Computed values

## YInAlN3 (space group C2/m)
GGA-PBEsol results
volume: 12.0 Å³ per atom

## InSbSTe2 (space group R3m)
PBE+D3(BJ) results
remark: without LO-TO splitting
highest zone-center phonon: 195 cm⁻¹